| Compound | Case | Method | Remark | IR intensity per cell with the field normal to the surface [km/mol] |
|---|---|---|---|---|
| amorphous SiO₂ with a surface OH density of 4.1 nm⁻² | band of the bend of OH bonded to Hf and Si (mixed with the Si-O stretch of OH bonded to Si; one mode per cell) at the reacting site before the step O-H* + O-Hf(OMe)3* → (O)2Hf(OMe)2* + MeOH (earlier: Hf(OMe)4 monomer binds at O-H and loses OMe as MeOH), 1.5 nm² per periodic cell | rev-vdW-DF2 | not checked against measurements; one small patch, and a learned potential made the glass | 55 |
| amorphous InGaZnO₄ with a surface OH density of 6.9 nm⁻² | band of the Ga-O stretch of O bonded to Ga and Si (one mode per cell) at the reacting site before the step O-SiH2(NHtBu)* + H2O → O-SiH2(OH)* + tBuNH2 (earlier: SiH2(NHtBu)2 binds at O-H and loses NHtBu as tBuNH2), 1.2 nm² per periodic cell | rev-vdW-DF2 | not checked against measurements; one small patch, and a learned potential made the glass | 1.6 |
| β-Si₃N₄(0001) (NH₂: 6.0 nm⁻², NH: 6.0 nm⁻²) | band of the twist of NH2 bonded to Hf and Si (mixed with the wag of NH2 bonded to Hf and Si; 2 modes per cell) at the reacting site after the step N-H* + HfCl4 → N-HfCl3* + HCl, 1.5 nm² per periodic cell | PBEsol | not checked against measurements; the product may have lower forms | 28 |
| Ge(100)-(2×1):H,SH (one of each per dimer, SH at the same end of every dimer in a row) | band of the Ge-S stretch of SH bonded to Ge (2 modes per cell) at the reacting site before the step S-H* + MoO2Cl2 → S-MoO2Cl* + HCl, 1.3 nm² per periodic cell | PBEsol | not checked against measurements | 10 |
| Si(001)-2×1 surface without adsorbates | band of the symmetric C-H stretch of CH3 bonded to Ge (one mode per cell) at the reacting site after the step GeH3CH3(g) → GeH2CH3* + H* (at the two atoms of one dimer (bare Si and bare Si)), 2.4 nm² per periodic cell | rev-vdW-DF2 | not checked against measurements; the product may have lower forms | 0.0 |
| bare Mo(110) | band of the antisymmetric C-H stretch of CH3 bonded to C (the highest in wavenumber of 3 such; one mode per cell) at the reacting site after the step ZnEt2 → ZnEt* + Et*, 1.1 nm² cell | r2SCAN+rVV10 | not checked against measurements; the product may have lower forms | 0.0 |
| Ru(0001) + 1/4 ML O (hcp hollows, 2×2) | band of the skeletal bend at CH bonded to two C and Pt (mixed with the symmetric Pt-C stretch of CH3 bonded to Pt; the higher in wavenumber of 2 such; one mode per cell) at the reacting site after the step Pt(MeCp)Me3 → Pt(MeCp)Me2* + Me*, 1.0 nm² per periodic cell | PBEsol | not checked against measurements; the product may have lower forms | 0.7 |
| clean (0001) face of α-phase Al₂O₃ | band of the symmetric C-H stretch of CH3 bonded to N (2 modes per cell) at the reacting site after the step SiMe2(NMe2)2 → SiMe2(NMe2)* + NMe2*, 1.4 nm² per periodic cell | r2SCAN+rVV10 | not checked against measurements; other bonds also changed, which the equation doesn't show; the product may have lower forms | 22 |